Calculations on lanthanum-doped wurtzite Zn0.67Mg0.33O (4.17% of the cation sites) with 2.08% compensating cation vacancies (stress-free, one quasi-random Zn29Mg16La2O48 cell, uniform polarization reversal through the layered hexagonal structure) with r2SCAN+rVV10 (remark: not checked against measurements) yield a polarization switching barrier of 40.2 meV per formula unit, an energy difference between the reversed and initial states at fixed dopant positions of 0.7 meV per formula unit and a ½ΔP on switching, c-axis component of 73.6 μC cm⁻². With HSE06 on r2SCAN+rVV10 geometries, we obtain for ferroelectric Pca21-phase ZrO2 with uncompensated V_O (3.12% of O sites) ((111) film at 0% biaxial strain, Zr32O62 cell, uniform polarization reversal with the polar and spacer layers swapping roles) (remark: not checked against measurements) a polarization switching barrier of 41.6 meV per formula unit. Calculations on polar orthorhombic (Pca21) Hf0.5Zr0.5O2 with Y on 12.5% of the cation sites and W on 6.25% of the cation sites (stress-free, one quasi-random Hf13Zr13Y4W2O64 cell, uniform polarization reversal through the tetragonal structure) with DFT (PBEsol) (remark: not checked against measurements) yield a polarization switching barrier of 28.1 meV per formula unit, an energy difference between the reversed and initial states at fixed dopant positions of 1.6 meV per formula unit and a ½ΔP on switching, c-axis component of 49.8 μC cm⁻². Calculations on Pca2₁ ZrO2 with Ge on 6.25% and Ti on 6.25% of the cation sites (stress-free, one quasi-random Zr28Ge2Ti2O64 cell, lowest unconstrained path found for polarization reversal in 32 formula units) with DFT (r2SCAN) (remark: not checked against measurements; the polar phase is strongly distorted; the path passes a structure below both polar states) yield a polarization switching barrier of 0.4 meV per formula unit. With DFT-LDA, we obtain for Y-doped polar orthorhombic HfO2 (Pca2₁) with Y on 6.25% of cation sites and charge-compensating vacancies on 1.56% of O sites ((001) film at +1% biaxial strain, one quasi-random Hf30Y2O63 cell, uniform polarization reversal with the polar and spacer layers swapping roles) (remark: not checked against measurements) a polarization switching barrier of 43.4 meV per formula unit, an energy difference between the reversed and initial states at fixed dopant positions of 15.2 meV per formula unit and a ½ΔP on switching, c-axis component of 49.0 μC cm⁻². Calculations on Pca2₁ ZrO2 with La on 9.38% and V on 9.38% of the cation sites (stress-free, one quasi-random Zr26La3V3O64 cell, uniform polarization reversal with the polar and spacer layers swapping roles) with DFT (r2SCAN) (remark: not checked against measurements; the polar phase is strongly distorted) yield a polarization switching barrier of 29.2 meV per formula unit, an energy difference between the reversed and initial states at fixed dopant positions of 18.6 meV per formula unit and a ½ΔP on switching, c-axis component of 38.1 μC cm⁻². With DFT-LDA, we obtain for Ba-doped polar orthorhombic Hf0.75Zr0.25O2 (Pca2₁) with Ba on 3.12% of cation sites and charge-compensating vacancies on 1.56% of O sites (stress-free, one quasi-random Hf23Zr8BaO63 cell, uniform polarization reversal through the tetragonal structure) (remark: not checked against measurements) a polarization switching barrier of 70.1 meV per formula unit, an energy difference between the reversed and initial states at fixed dopant positions of 48.6 meV per formula unit and a ½ΔP on switching, c-axis component of 51.1 μC cm⁻². With HSE06 on r2SCAN+rVV10 geometries, we obtain for Sc-doped polar orthorhombic HfO2 (Pca2₁) with Sc on 6.25% of cation sites and charge-compensating vacancies on 1.56% of O sites ((111) film at 0% biaxial strain, one quasi-random Hf30Sc2O63 cell, lowest unconstrained path found for polarization reversal in 32 formula units) (remark: not checked against measurements) a polarization switching barrier of 40.2 meV per formula unit. With r2SCAN+rVV10, we obtain for wurtzite AlN alloyed with Mg and Si at 8.33% and 8.33% of the cation sites, respectively ((0001) film at 0% biaxial strain, one quasi-random Al40Mg4Si4N48 cell, lowest unconstrained path found for polarization reversal in 48 formula units) (remark: not checked against measurements) a polarization switching barrier of 83.1 meV per formula unit.